DFT results

## α-Ge, aluminum on a lattice site (Al_Ge), charge -1, no free-carrier scattering, 1e20 defects/cm³
PBEsol (partly with r2SCAN force constants) + T-matrix and Boltzmann transport results
remark: the same calculation in r2SCAN missed its lab check on dopants that give free carriers; the host's gap nearly or wholly closes in this functional
thermal conductivity (lattice part, 200 K): 63.8 W/m-K
thermal conductivity (lattice part, 400 K): 31.7 W/m-K
thermal conductivity (lattice part, 600 K): 20.5 W/m-K